formula & space group & method & result \\
\hline
C$_{15}$H$_{24}$CrN$_{3}$ & No. 146 & r²SCAN+rVV10 & nearest-neighbour H–C distance 1.07 angstrom; NN C–C separation 1.23 angstrom; nearest-neighbour N–C distance 1.47 angstrom; nearest-neighbour Cr–C distance 2.02 angstrom \\
CaPt$_{2}$In & No. 194 & r²SCAN & nearest-neighbour Pt–In distance 2.75 angstrom; nearest-neighbour Ca–Pt distance 3.02 angstrom \\
Zr$_{2}$ON$_{2}$ & No. 5 & r²SCAN & nearest-neighbour Zr–N distance 2.04 angstrom; nearest-neighbour Zr–O distance 2.08 angstrom \\
NbCo$_{6}$Ga$_{5}$ & No. 65 & r²SCAN & nearest-neighbour Co–Ga distance 2.49 angstrom; nearest-neighbour Nb–Co distance 2.54 angstrom \\
Zr4PdZn3 & P4/mmm & r²SCAN & nearest-neighbour Zr–Zn distance 2.87 angstrom; nearest-neighbour Zr–Pd distance 2.89 angstrom \\
Mg3ZnAl12 & P4/mmm & r²SCAN & NN Al–Al separation 2.82 angstrom; nearest-neighbour Zn–Al distance 2.82 angstrom; nearest-neighbour Mg–Al distance 2.88 angstrom \\
monoclinic K2ThI4Br2 & C2/m & r²SCAN+rVV10 & nearest-neighbour Th–Br distance 2.82 angstrom; nearest-neighbour Th–I distance 3.07 angstrom; nearest-neighbour K–Br distance 3.28 angstrom \\
La$_{2}$NiPt$_{3}$In$_{2}$ & No. 156 & r²SCAN & nearest-neighbour Ni–In distance 2.68 angstrom; nearest-neighbour Pt–In distance 2.73 angstrom; nearest-neighbour La–Ni distance 2.86 angstrom; nearest-neighbour La–Pt distance 2.98 angstrom \\
La$_{2}$Cu$_{4}$AgAl$_{3}$ & No. 115 & r²SCAN & nearest-neighbour Cu–Al distance 2.45 angstrom; nearest-neighbour Cu–Ag distance 2.57 angstrom; nearest-neighbour La–Cu distance 3.27 angstrom \\
NaTe6 & C2/c & r²SCAN+rVV10 & NN Te–Te separation 2.83 angstrom; nearest-neighbour Na–Te distance 3.39 angstrom \\
Ba$_{2}$BiSnTe$_{5}$ & No. 36 & r²SCAN+rVV10 & nearest-neighbour Sn–Te distance 2.81 angstrom; nearest-neighbour Bi–Te distance 2.95 angstrom; nearest-neighbour Ba–Te distance 3.47 angstrom \\
Y$_{2}$ScZn & No. 44 & r²SCAN & nearest-neighbour Sc–Zn distance 2.81 angstrom; nearest-neighbour Y–Zn distance 3.10 angstrom \\
BaSrCa$_{2}$Ni & No. 123 & r²SCAN & nearest-neighbour Ca–Ni distance 2.89 angstrom; nearest-neighbour Ba–Ni distance 3.01 angstrom; nearest-neighbour Ba–Sr distance 4.08 angstrom \\
Eu$_{3}$Cu$_{8}$Sn$_{4}$ & No. 186 & r²SCAN & NN Cu–Cu separation 2.48 angstrom; nearest-neighbour Cu–Sn distance 2.66 angstrom; nearest-neighbour Eu–Cu distance 3.20 angstrom \\
Cs2NaNbOF5 & I4mm & r²SCAN & nearest-neighbour Nb–O distance 1.78 angstrom; nearest-neighbour Nb–F distance 2.09 angstrom; nearest-neighbour Na–F distance 2.39 angstrom; nearest-neighbour Cs–F distance 3.09 angstrom \\
Ti$_{4}$Co$_{2}$AgIn$_{4}$ & No. 10 & r²SCAN & nearest-neighbour Ti–Co distance 2.43 angstrom; nearest-neighbour Co–In distance 2.75 angstrom; nearest-neighbour Ag–In distance 2.77 angstrom \\
Ba2In3Ge2 & C2/m & r²SCAN & NN Ge–Ge separation 2.51 angstrom; nearest-neighbour In–Ge distance 3.00 angstrom; nearest-neighbour Ba–Ge distance 3.42 angstrom \\
MnGa$_{2}$WO$_{8}$ & No. 65 & r²SCAN+U & nearest-neighbour Mn–O distance 1.88 angstrom; nearest-neighbour Ga–O distance 1.91 angstrom; nearest-neighbour W–O distance 1.91 angstrom \\
La$_{2}$MnScS$_{5}$ & No. 36 & r²SCAN & nearest-neighbour Mn–S distance 2.32 angstrom; nearest-neighbour Sc–S distance 2.58 angstrom; nearest-neighbour La–S distance 2.92 angstrom \\
Zr$_{3}$Pd$_{4}$Ge$_{2}$Si$_{2}$ & No. 71 & r²SCAN & nearest-neighbour Pd–Ge distance 2.48 angstrom; nearest-neighbour Pd–Si distance 2.48 angstrom; nearest-neighbour Zr–Si distance 2.84 angstrom; nearest-neighbour Zr–Ge distance 2.89 angstrom \\
CaMg$_{2}$Ti$_{2}$O$_{7}$ & No. 44 & r²SCAN & nearest-neighbour Ti–O distance 1.79 angstrom; nearest-neighbour Mg–O distance 1.99 angstrom; nearest-neighbour Ca–O distance 2.43 angstrom \\
NbMo$_{5}$ & No. 12 & r²SCAN & NN Mo–Mo separation 2.73 angstrom; nearest-neighbour Nb–Mo distance 2.74 angstrom \\
Ba2CuGa & R3m & r²SCAN+rVV10 & nearest-neighbour Cu–Ga distance 2.59 angstrom; nearest-neighbour Ba–Cu distance 3.35 angstrom; nearest-neighbour Ba–Ga distance 3.35 angstrom \\
CuMn$_{10}$N$_{8}$ & No. 12 & r²SCAN & nearest-neighbour Mn–N distance 1.92 angstrom; nearest-neighbour Cu–N distance 1.96 angstrom \\
Tl$_{2}$Fe$_{2}$Cl$_{7}$ & No. 8 & r²SCAN+U+rVV10 & nearest-neighbour Fe–Cl distance 2.20 angstrom; nearest-neighbour Tl–Cl distance 3.10 angstrom \\
Ag$_{2}$ZrF$_{7}$ & No. 15 & r²SCAN & nearest-neighbour Zr–F distance 2.05 angstrom; nearest-neighbour Ag–F distance 2.16 angstrom \\
ZrTi$_{3}$Sb$_{2}$P$_{2}$ & No. 156 & r²SCAN & nearest-neighbour Ti–P distance 2.46 angstrom; nearest-neighbour Zr–P distance 2.58 angstrom; nearest-neighbour Ti–Sb distance 2.81 angstrom \\
EuSnSi$_{3}$O$_{9}$ & No. 188 & r²SCAN & nearest-neighbour Si–O distance 1.61 angstrom; nearest-neighbour Sn–O distance 2.05 angstrom; nearest-neighbour Eu–O distance 2.63 angstrom \\
K$_{3}$TlCl$_{4}$ & No. 139 & r²SCAN+rVV10 & nearest-neighbour K–Cl distance 3.08 angstrom; nearest-neighbour Tl–Cl distance 3.13 angstrom \\
HfVTe4 & C2/m & r²SCAN+rVV10 & nearest-neighbour V–Te distance 2.76 angstrom; nearest-neighbour Hf–Te distance 2.84 angstrom \\
NaYPd$_{6}$O$_{8}$ & No. 200 & r²SCAN & nearest-neighbour Pd–O distance 2.04 angstrom; nearest-neighbour Y–O distance 2.41 angstrom; nearest-neighbour Na–O distance 2.58 angstrom \\
TlAsO$_{2}$ & No. 9 & r²SCAN+rVV10 & nearest-neighbour As–O distance 1.72 angstrom; nearest-neighbour Tl–O distance 2.62 angstrom \\